Simulation summary

Calculations on Ba2CdPb (Fm-3m) with r2SCAN+rVV10 yield an atomic volume of 37.7 Å^3/atom.
With PBE, we obtain for Ho3Au3Bi4 (I-43d) (remark: 4f levels left out) a calculated energy band gap of 0.28 eV.
Calculations on NaHgSBr (Pmma, #51) with PBE yield a net magnetization of 0.00 μB per atom.
Calculations on Ni5PtAl4 (R-3m, #166) (spin-paired calculation) with r2SCAN yield a G of 47 GPa and a modulus of elasticity in tension of 131 GPa.
With r2SCAN+U, we obtain for Fe(HF2)F2 (Cc, #9) a net magnetization of 0.00 μB per atom.
Calculations on KTcO(PO4) (C2/m) with r2SCAN yield an atomic volume of 12.4 Å^3/atom.
Calculations on Y4Bi2O9 (C2/m, #12) with r2SCAN yield a ρ of 6.97 g/cm^3 and a cohesion energy of 6.07 eV atom⁻¹.
Calculations on ScAlCO (P63mc, #186) with r2SCAN yield a calculated lowest direct bandgap of 2.68 eV.
With r2SCAN+rVV10, we obtain for vanadium(III) oxyfluoride (VOF) (P41212, #92) a highest magnetic moment on any atom of 1.51 Bohr magnetons, a net magnetization of 0.72 T and a FM stabilisation energy against the most favourable competing order of 37 meV per magnetic atom.
Calculations on ScTi2Nb (Fm-3m, #225) with PBE yield a net magnetization of 0.00 μB per atom.
Calculations on VReBr6 (P-31m, #162) with r2SCAN+U+rVV10 yield a highest magnetic moment on any atom of 2.35 Bohr magnetons and a net magnetization of 0.00 T.
Calculations on RuPt3 (Pm-3m, #221) (double counting: fixed, kelvin: 600) with PBEsol+DMFT at 600 K with a fixed double counting yield a relative DMFT spectral weight of the magnetic ions at the poorer gap edge (taken as 0 for no gap or a gap set by a wide band) of 0.0 %.
Calculations on Ta3Co8Si3 (Fm-3m, #225) with r2SCAN yield a ρ of 10.77 g/cm^3, an E_hull (compound itself excluded from the hull) of 53 meV/atom, a cohesion energy of 5.79 eV atom⁻¹ and a density of states at the Fermi level of 0.23 per eV per atom.
With r2SCAN+rVV10, we obtain for sodium hexachlorohafnate (Na2HfCl6) (P21/c, #14) a net magnetization of 0.00 μB per atom.
Calculations on cubic sodium niobate with r2SCAN yield a net magnetization of 0.00 μB per atom.
With PBEsol+DMFT at 600 K, paramagnetic, we obtain for CuHgO2 (I41/a) (double counting: following, kelvin: 600) a DMFT long-time local moment along one axis in the paramagnetic state, maximum over sites of 0.8 Bohr magnetons and a largest unscreened (instantaneous) local moment along one axis within DMFT of 0.93 Bohr magnetons.
Calculations on Be4CoS5 (I-4, #82) with r2SCAN yield a G of 59 GPa and a modulus of elasticity in tension of 147 GPa.
Calculations on EuTiSbO6 (P312) with r2SCAN yield a heat of formation of -2.64 eV atom⁻¹.
Calculations on ScNiBe2 (R-3m) with PBE yield a ρ of 4.16 g/cm^3, an E_hull (compound itself excluded from the hull) of 26 meV/atom, a cohesion energy of 4.40 eV atom⁻¹ and a density of states at the Fermi level of 0.63 per eV per atom.
Calculations on YB2C (Pbam, #55) (compare: mixture) with BEEF-vdW yield a formation energy calculated with the BEEF-vdW functional of -0.536 eV atom⁻¹, a BEEF-vdW ensemble standard deviation of the formation energy of 0.113 eV atom⁻¹, a spread in the energy relative to the mixture of competing phases of 22 meV/atom and an ensemble fraction with E < E(competing-phase mixture) of 76 %.
With r2SCAN+rVV10, we obtain for PaNSe (P4/nmm, #129) a ρ of 10.24 g/cm^3, a cohesion energy of 6.85 eV atom⁻¹ and a density of states at the Fermi level of 0.009 per eV per atom.
With r2SCAN+rVV10, we obtain for KBa2ScS4 (Cmmm, #65) a net magnetization of 0.00 μB per atom.
Calculations on Co2AlSi2 (P-3m1, #164) with the RPA on formation and cohesion (on PBEsol's orbitals) (remark: from ferromagnetic hcp Co) yield a ΔEf^RPA of -0.42 eV atom⁻¹.
With PBE, we obtain for Zr3Mo2Si3 (P63/mcm) (no spin) a heat of formation of -0.72 eV atom⁻¹.